First-principles data

[DFT-PBEsol] Au3Zn (P-6m2), Ag substituting for Zn, 1 in 9 (remark: doubtful): substitutional energy = 0.5 eV
[DFT (LDA)] NbRhPtCu (I-4m2), Pd substituting for Rh, 1 in 8 (remark: doubtful: it includes the strain energy of another functional's geometry): substitutional energy = 0.1 eV
[optB88-vdW] BiSb5Se2Te7 (P3m1), As substituting for Se (3-fold site), 1 in 6 (remark: doubtful: it includes the strain energy of another functional's geometry): substitutional energy = 0.9 eV
[DFT-HSE06] In3Ga2N5 (I-4m2), Cd substituting for In (site 2 of 2), 1 in 15 (remark: doubtful: it includes the strain energy of another functional's geometry): substitutional energy = 2.8 eV
[PET-OMat-S (machine-learned potential)] trigonal TaNb2MoCo8 intermetallic (#156), Rh-for-Co substitution (RhCo) (site 2 of 4), 1 of 24 replaced: substitutional energy = -0.1 eV
[r2SCAN+SOC] tetragonal AgIn3Sb2Te2 (#115), Hg-for-In substitution (HgIn) (next to 2 Sb and 2 Te), 1 of 12 replaced: substitutional energy = 0.8 eV
[PET-OMat-S (machine-learned potential)] tetragonal Rh2PdCu9 intermetallic (#123), Ni-for-Cu substitution (NiCu) (site 3 of 4), 1 of 36 replaced: substitutional energy = 0.2 eV
[DFT-PBEsol] tetragonal FePt2Ni intermetallic (#123), Cd-for-Fe substitution (CdFe), 1 of 8 replaced: substitutional energy = 0.0 eV
[r2SCAN+SOC] cubic chromium gallium germanide Cr6GaGe (#200), Zn-for-Ga substitution (ZnGa), 1 of 4 replaced (remark: doubtful: it includes the strain energy of another functional's geometry): substitutional energy = 0.8 eV
[DFT (LDA)] orthorhombic Tl2PdFBr3 (#38), S-for-Br substitution (SBr) (site 1 of 2), 1 of 12 replaced (remark: doubtful: it includes the strain energy of another functional's geometry): substitutional energy = 1.6 eV
[PET-OMat-S (machine-learned potential)] tetragonal ZrPd6Bi intermetallic (#123), Pb-for-Bi substitution (PbBi), 1 of 4 replaced: substitutional energy = -0.3 eV
[AM05] monoclinic Sr3Au4Al2 intermetallic (#12), Cu-for-Au substitution (CuAu) (3-fold site), 1 of 12 replaced (remark: doubtful: it includes the strain energy of another functional's geometry): substitutional energy = 1.4 eV
[DFT-HSE06] orthorhombic barium gold gallium antimonide Ba2Au4Ga3Sb (#21), Ca-for-Ba substitution (CaBa), 1 of 6 replaced: substitutional energy = 0.4 eV
[PET-OMat-S (machine-learned potential)] tetragonal zirconium palladium indium antimonide Zr2Pd2InSb (#122), Ir-for-Pd substitution (IrPd), 1 of 8 replaced: substitutional energy = -0.3 eV
[vdW-DF-cx] hexagonal BaIr2In9 intermetallic (#191), Cd-for-In substitution (CdIn) (10-fold site), 1 of 18 replaced (remark: doubtful: it includes the strain energy of another functional's geometry): substitutional energy = 0.0 eV
[DFT-r2SCAN] orthorhombic gallium vanadate (#63), Nb-for-vanadium substitution (Nb(V)), 1 of 6 replaced (remark: doubtful: two programs disagree under PBEsol): substitutional energy = -0.5 eV